Computed values

Crystal, Space group, Theory, Remark, Energy of formation [eV per atom]
trigonal ordered Ti1.5Zr0.5CAs, No. 156, DFT-r2SCAN, -, -1.05
ScNi3Al4, Im-3m, DFT (LDA), -, -0.33
Pb4GeSn3, P2, DFT-r2SCAN, -, 0.14
tetragonal InCuHgSiS4, No. 82, DFT-PBEsol, -, -0.31
hexagonal Ti4N2AsSb, No. 187, SevenNet-l3i5 (machine-learned potential), doubtful: it relaxed to a cell whose proportions differ from the given one's by over 8%, -1.24
monoclinic In2Al4N3P3, No. 8, PET-MAD-S 1.6 (machine-learned potential), -, -0.68
trigonal BaZnO2, No. 152, DFT-HSE06, -, -2.11
orthorhombic InSbS3, No. 36, r2SCAN+D3(BJ), -, -0.56
orthorhombic BaSrMgSb2, No. 36, MACE-MPA-0 (machine-learned potential), -, -0.94
rhombohedral CsNa2InCl6, No. 146, DFT-PBEsol, -, -1.62
trigonal InGa2PSb2, No. 156, DFT-PBEsol, -, -0.08
MoTa2W3, P-3m1, SCAN+rVV10, -, -0.13